- perfluoronaphthalene (C10F8), [010] axis strained by +2.4%, remaining dimensions unchanged: rVV10 avg. NN distance rNN 1.359 angstrom, d_min(C–first shell) 1.344 angstrom, maximum first-shell bond length around carbon 1.447 angstrom
- orthorhombic GaAlO3 in #62, constrained to the ScAlO3 lattice: DFT (r2SCAN) avg. NN distance rNN 1.926 angstrom, mean bond length between the Ga site and its 8 nearest neighbours 2.267 angstrom
- tetragonal SrRhAg2F8 in #119, P = 8 GPa: DFT (r2SCAN) (remark: doubtful) avg. NN distance rNN 2.171 angstrom
- tetragonal Sr2ZrPbO6 in #87, constrained to the Sr2ZrRuO6 lattice: DFT (r2SCAN) avg. NN distance rNN 2.123 angstrom, mean bond length between the Pb site and its 6 nearest neighbours 2.087 angstrom
- tetragonal Mn2NiZnC in #123, uud spin arrangement: DFT-PBEsol avg. NN distance rNN 2.042 angstrom
- KNdO2 in R-3m, on the lattice of RbNdO2: DFT-PBEsol avg. NN distance rNN 2.514 angstrom, mean bond length between the K site and its 6 nearest neighbours 2.906 angstrom
- hexagonal YIrAl in #189, constrained to the UIrAl lattice: DFT-PBEsol avg. NN distance rNN 2.690 angstrom, mean bond length between the Y site and its 15 nearest neighbours 3.168 angstrom
- cubic PbSnO3 in #221, constrained to the PbTiO3 lattice: DFT (r2SCAN) avg. NN distance rNN 2.133 angstrom, mean bond length between the Sn site and its 6 nearest neighbours 1.970 angstrom
- TaMnRhPt in Pmmm, spins up-up-down: DFT-PBEsol avg. NN distance rNN 2.695 angstrom
- monoclinic HfZr3S8 in #12, applied [010]–[100] shear of +1.8%: r2SCAN+D3(BJ) avg. NN distance rNN 2.549 angstrom, d_min(Hf–first shell) 2.536 angstrom, maximum first-shell bond length around hafnium 2.544 angstrom
- tetragonal SiPd2 in #139, applied [100]–[001] shear of +1.12%: DFT (r2SCAN) avg. NN distance rNN 2.495 angstrom, d_min(Pd–first shell) 2.495 angstrom, maximum first-shell bond length around palladium 2.953 angstrom
- monoclinic KLiZnO2 in #12, [001] axis strained by +3.6%, remaining dimensions unchanged: DFT (r2SCAN) avg. NN distance rNN 2.134 angstrom, d_min(O–first shell) 1.934 angstrom, maximum first-shell bond length around oxygen 2.122 angstrom
- Ca4Sn2S3O5 in Pm, +1% biaxial strain in the (001) plane, other dimensions held: hybrid DFT (HSE06) avg. NN distance rNN 2.272 angstrom, d_min(Ca–first shell) 2.267 angstrom, maximum first-shell bond length around calcium 2.813 angstrom
- Sc2GaAlN4 in I-4, +3% uniaxial strain along [110], other dimensions held: DFT (r2SCAN) avg. NN distance rNN 1.980 angstrom, d_min(Ga–first shell) 1.992 angstrom, maximum first-shell bond length around gallium 2.000 angstrom
- CuMg3O4 in R-3m, on the lattice of CdMg3O4: DFT (r2SCAN) avg. NN distance rNN 2.160 angstrom, mean bond length between the Cu site and its 6 nearest neighbours 2.195 angstrom
- Sb3Te3O in P63/m, on the lattice of Sb3Se3O: DFT (r2SCAN) avg. NN distance rNN 2.466 angstrom, mean bond length between the Te site and its 6 nearest neighbours 3.082 angstrom
- monoclinic Hg8Cd2SeS5Te4 in #8, constrained to the Pb8Cd2SeS5Te4 lattice: DFT-PBEsol avg. NN distance rNN 2.623 angstrom, mean bond length between the Hg site and its 6 nearest neighbours 3.048 angstrom
- rhombohedral RbCeS2 in #166, applied [11-20]–[0001] shear of +6.75%: DFT-PBEsol avg. NN distance rNN 2.896 angstrom, d_min(S–first shell) 2.799 angstrom, maximum first-shell bond length around sulfur 2.848 angstrom
- tetragonal Nd2MnO4 in #139, constrained to the Nd2CuO4 lattice: DFT-PBEsol avg. NN distance rNN 2.131 angstrom, mean bond length between the Mn site and its 4 nearest neighbours 1.946 angstrom
- tetragonal TiGeO4 in #141, constrained to the ZrGeO4 lattice: DFT-PBEsol avg. NN distance rNN 1.843 angstrom, mean bond length between the Ti site and its 8 nearest neighbours 2.181 angstrom
- cubic CaVO3 in #221, constrained to the SrVO3 lattice: DFT (r2SCAN) avg. NN distance rNN 2.080 angstrom, mean bond length between the Ca site and its 12 nearest neighbours 2.716 angstrom
- monoclinic Ag8Bi2Sb in #12, constrained to the Ag8Sn2Sb lattice: DFT (r2SCAN) avg. NN distance rNN 2.815 angstrom, mean bond length between the Bi site and its 8 nearest neighbours 2.921 angstrom
- hexagonal TiB2, [11-20] axis strained by +3.6%, remaining dimensions unchanged: DFT (r2SCAN) avg. NN distance rNN 1.958 angstrom, d_min(Ti–first shell) 2.375 angstrom, maximum first-shell bond length around titanium 2.412 angstrom
- tetragonal Ti2Pd5Cu in #139, constrained to the Mn2Pd5Cu lattice: DFT (r2SCAN) avg. NN distance rNN 2.721 angstrom, mean bond length between the Ti site and its 12 nearest neighbours 2.738 angstrom
- rhombohedral Ga2Al5Bi7 in #160, constrained to the Ga2Al5Sb7 lattice: DFT (r2SCAN) avg. NN distance rNN 2.670 angstrom, mean bond length between the Bi site and its 4 nearest neighbours 2.672 angstrom
- MgZn4S3Se2 in I-4m2, on the lattice of CdZn4S3Se2: DFT-PBEsol avg. NN distance rNN 2.389 angstrom, mean bond length between the Mg site and its 4 nearest neighbours 2.549 angstrom
- orthorhombic O in #67: r2SCAN+D3(BJ) (remark: doubtful) avg. NN distance rNN 1.203 angstrom, lattice constant b 7.654 angstrom, c 4.107 angstrom, shortest O–X distance (X any atom) 1.203 angstrom
- Rb2AuRhF6 in Fm-3m, on the lattice of Rb2AgRhF6: hybrid DFT (HSE06) avg. NN distance rNN 2.249 angstrom, mean bond length between the Au site and its 6 nearest neighbours 2.408 angstrom
- trigonal LaHBrI in #164, constrained to the YHBrI lattice: r2SCAN+D3(BJ) avg. NN distance rNN 2.674 angstrom, mean bond length between the La site and its 3 nearest neighbours 2.255 angstrom
- Nb7Ni in Im-3m, on the lattice of V7Ni: DFT (r2SCAN) avg. NN distance rNN 2.550 angstrom, mean bond length between the Nb site and its 8 nearest neighbours 2.550 angstrom
- FePb2SeTe2 in C2/m: DFT-PBEsol (remark: doubtful: the cells may differ in a second way, such as a distortion that only some of them made, so their differences needn't come from the stated change) avg. NN distance rNN 2.720 angstrom, cell length a 7.512 angstrom, lattice constant b 12.71 angstrom, c 7.630 angstrom, cell angle beta (conventional cell) 113.7 deg, mean bond length between the Pb site and its 6 nearest neighbours 3.153 angstrom
- tetragonal C2ZnN2 in #122, constrained to the C2HgN2 lattice: HSE06+D3 avg. NN distance rNN 1.321 angstrom, mean bond length between the Zn site and its 2 nearest neighbours 1.980 angstrom